crystal & case & functional & remark & initial-state gallium 1s core-electron binding energy minus its mean value in the film without defects [eV] & change in the atom's initial-state Ga 1s binding energy on introducing the defect [eV] \\
\hline
amorphous indium gallium oxide with an atomic In:Ga ratio of 1:2 & Ga atom (neighbours O at 1.89, 1.90, 1.96 and 2.02 Å; H at 1.69 Å; nearest metal In at 3.09 Å; 1.69 Å from the defect) at interstitial H (charge -1; as H on metal; nearest metals Ga at 1.7 Å, In at 1.9 Å, Ga at 3.1 Å, Ga at 3.2 Å and In at 3.2 Å) & r2SCAN & not checked against measurements; a learned potential made the glass; usually not the lowest form at this charge; includes a lasting rearrangement of the glass; without the cell's charged background, about 0.2 eV higher per unit of positive charge; with the core hole its sign may differ & 0.34 & 0.03 \\
amorphous gallium zinc oxide with an atomic Ga:Zn ratio of 5:1 & Ga atom (bonded to 4 O; 2.89 Å from the defect) at interstitial H (charge -1; as a hydroxyl; nearest metals Ga at 2.4 Å, Ga at 2.5 Å, Ga at 2.5 Å, Ga at 2.7 Å and Ga at 2.9 Å) & r2SCAN & not checked against measurements; a learned potential made the glass; metals trap two of the electrons; includes a lasting rearrangement of the glass; without the cell's charged background, about 0.2 eV higher per unit of positive charge; with the core hole its sign may differ & 0.15 & 0.12 \\
amorphous Ga-Zn oxide (Ga:Zn = 2:1) & Ga atom (bonded to 4 O; 3.78 Å from the defect) at an O vacancy (charge +2; the missing O was bonded to 2 Ga and 1 Zn; nearest metals Ga at 2.1 Å, Zn at 2.1 Å, Ga at 2.5 Å, Zn at 2.8 Å and Ga at 3.1 Å) & r2SCAN & not checked against measurements; a learned potential made the glass; includes a lasting rearrangement of the glass; without the cell's charged background, about 0.2 eV higher per unit of positive charge; with the core hole its sign may differ & 0.26 & 0.04 \\
a-Ga₂O₃ & Ga atom (bonded to 5 O; 3.03 Å from the defect) at interstitial H (charge -1; as a hydroxyl; nearest metals Ga at 2.4 Å, Ga at 2.6 Å, Ga at 3.0 Å, Ga at 3.4 Å and Ga at 3.4 Å) & r2SCAN & not checked against measurements; a learned potential made the glass; metals trap two of the electrons; includes a lasting rearrangement of the glass; without the cell's charged background, about 0.2 eV higher per unit of positive charge; with the core hole its sign may differ & -0.16 & 0.12 \\
amorphous In-Ga oxide (In:Ga = 1:5) & Ga atom (bonded to 4 O; 3.87 Å from the defect) (the lower in shift of 2 such) at an O vacancy (charge +2; the missing O was bonded to 3 Ga; nearest metals Ga at 1.8 Å, Ga at 1.9 Å, Ga at 3.3 Å, Ga at 3.5 Å and Ga at 3.6 Å) & r2SCAN & not checked against measurements; a learned potential made the glass; includes a lasting rearrangement of the glass; without the cell's charged background, about 0.2 eV higher per unit of positive charge; with the core hole its sign may differ & -0.19 & -0.28 \\
amorphous multicomponent oxide with In, Ga and Zn cations in a mole ratio of 2:3:1 & Ga atom (bonded to 5 O; 2.85 Å from the defect) at interstitial H (charge -1; as a hydroxyl; nearest metals Ga at 2.5 Å, In at 2.7 Å, Ga at 2.9 Å, In at 2.9 Å and Ga at 3.1 Å) & r2SCAN & not checked against measurements; a learned potential made the glass; metals trap two of the electrons, and in HSE06 such forms are almost never as stable as charge +1; without the cell's charged background, about 0.2 eV higher per unit of positive charge; with the core hole its sign may differ & -0.32 & 0.05 \\
amorphous multicomponent oxide with In, Ga and Zn cations in a mole ratio of 2:1:3 & Ga atom (bonded to 5 O; 3.99 Å from the defect) at an O vacancy holding one H (charge +1; as H on metal; the missing O was bonded to 1 Ga and 2 Zn; nearest metals Ga at 1.8 Å, Zn at 1.9 Å, Zn at 2.1 Å, Zn at 2.9 Å and Ga at 3.3 Å) & r2SCAN & not checked against measurements; a learned potential made the glass; without the cell's charged background, about 0.2 eV higher per unit of positive charge; with the core hole its sign may differ & 0.35 & 0.17 \\
amorphous indium gallium oxide with an atomic In:Ga ratio of 2:1 & Ga atom (bonded to 5 O; 2.43 Å from the defect) at interstitial H (charge +1; as a hydroxyl; nearest metals Ga at 2.4 Å, Ga at 2.4 Å, Ga at 2.4 Å, In at 2.8 Å and In at 2.9 Å) & r2SCAN & not checked against measurements; a learned potential made the glass; without the cell's charged background, about 0.2 eV higher per unit of positive charge; with the core hole its sign may differ & 0.28 & 0.34 \\